Simulation summary

We ran GGA-PBEsol on the band of the rock of CH3 bonded to Si (the higher in wavenumber of 2 such; 2 modes per cell) at the reacting site after the step N-H* + SiMe2(NMe2)2 → N-SiMe2(NMe2)* + HNMe2 on β-Si3N4(0001) with NH2 and NH coverages of 6.0 and 6.0 nm⁻² (1.5 nm² surface cell) (remark: not checked against measurements; the product may have lower forms) and found that its IIR per cell (E ⊥ surface) is 10 km/mol.
We ran HSE on interstitial Ti in BN in F-43m (neutral) (remark: from a small supercell, whose images affect the defect strongly) and found that its distance from Ti to each of its 4th through 6th closest N neighbors is 2.04 Å and its k_stretch(Ti–N) for the 4th–6th nearest N is 13.7 eV/Å².
When the tin impurity atom on the (111) facet of Rh (elemental rhodium) in Fm-3m (Sn substituting for a mid-terrace surface Rh atom on unreconstructed vicinal (332), close-packed B-type steps (triangular microfacet), terrace width 12.3 Å, one Sn per 8.0 Å of step) is calculated with GGA-PBEsol (remark: converged only to about 0.04 eV), the change in work function (Φ − Φ_clean) is 0.00 eV.
We ran HSE on an As vacancy near the interface of HfO2 on Ga-terminated GaAs(001) (4.7 Å into the GaAs from interface 1, the upper cation-terminated (001) face of GaAs against HfO2, at a site bonded to 4 Ga) (remark: one site in one model; the defect moves or rebonds away from this site; not converged with the cell's size; this method missed its lab check) and found that its effective correlation energy U_eff at charge state -1 is 0.58 eV and its effective correlation energy U_eff at charge state -2 is -0.42 eV.